Computed values

Compound & System & Theory & Remark & Result \\
\hline
SiO$_{2}$(101) (α-cristobalite, 4.9 Cl/nm²) & etch step (*O)2SiCl2 + HCl(g) → (*O)SiCl3 + *OH (HCl breaking the Si-O back bond; once the site has reacted with 1 HCl), simulation box with 1.63 nm² in-plane area & transition-state theory on HSE06-D3(BJ)//r2SCAN+rVV10 & r2SCAN+rVV10 missed its lab check on barriers & log10 of the rate of crossing the barrier in s⁻¹ (from the gas at 1 Torr, per free site, 25 °C) -23.5; log10 of the rate of crossing the barrier in s⁻¹ (from the gas at 1 Torr, per free site, 250 °C) -12.6; log10 of the rate of crossing the barrier in s⁻¹ (from the gas at 1 Torr, per free site, 600 °C) -6.8; log10 of the rate constant of crossing the barrier in s⁻¹ (from the adsorbed state, 25 °C) -16.4 \\
H:Si(001)-2×1 & reaction GeH3SiH3(g) + H* → GeH3* + SiH4(g) (exchange with a surface group; the molecule's Ge atom gives one of its own H atoms to the leaving group, and takes the surface's) at a surface Si atom, simulation box cross-sectional area: 2.36 nm2 & transition-state theory on HSE06-D3(BJ)//r2SCAN+rVV10 with a ωB97M-V cluster correction & not checked against measurements & log10 of the rate of crossing the barrier in s⁻¹ (from the gas at 1 Torr, per free site, 400 °C) -7.0; log10 of the rate of crossing the barrier in s⁻¹ (from the gas at 1 Torr, per free site, 600 °C) -4.8; log10 of the rate of crossing the barrier in s⁻¹ (from the gas at 1 Torr, per free site, 800 °C) -3.3; log10 of the rate of crossing the barrier in s⁻¹ (from the gas at 1 Torr, per free site, 1000 °C) -2.3; log10 of the rate constant of crossing the barrier in s⁻¹ (from the adsorbed state, 400 °C) 0.6; log10 of the rate constant of crossing the barrier in s⁻¹ (from the adsorbed state, 600 °C) 3.5 \\